formula; symmetry; functional; energy of formation [eV/atom]
Re2AgB3; P-3m1, #164; r²SCAN+rVV10; -0.16
MnFeNi2B4; Pmm2, #25; r²SCAN; -0.29
BeSnP2; Pna21; r²SCAN; -0.29
ZnBeSi2N4; I-4, #82; HSE; -1.04